hydroxylated (101) face of α-cristobalite SiO₂ with 4.9 OH nm⁻² present as single silanols, band of the O-H stretch of weakly hydrogen-bonded OH bonded to Si (the lower in wavenumber of 2 such; 4 modes per cell), 1.6 nm² per periodic cell | HSE06-D3(BJ) | avg. bond length (stretching bonds) 0.964 Å
β-Si₃N₄(0001) with surface densities of 6.0 nm⁻² for NH₂ and 6.0 nm⁻² for NH, band of the Si-H stretch of SiH bonded to two Cl and N (one mode per cell) at the reacting site after the step N-H* + SiHCl3 → N-SiHCl2* + HCl, 1.5 nm² per periodic cell | rev-vdW-DF2 (remark: the product may have lower forms) | avg. bond length (stretching bonds) 1.483 Å
hydroxylated monoclinic HfO₂(1̄11) with terminal and bridging OH densities of 2.3 and 2.3 nm⁻² respectively, band of the Si-O stretch of O bonded to two Hf and Si (one mode per cell) at the reacting site after the step O-H* + SiMe3(NMe2) → O-SiMe3* + HNMe2, 1.3 nm² per periodic cell | r²SCAN+rVV10 (remark: the product may have lower forms) | avg. bond length (stretching bonds) 1.657 Å | Cartesian interatomic force constant along the bond 21.2 eV/Å² | proportion of the band due to the named motion 70 %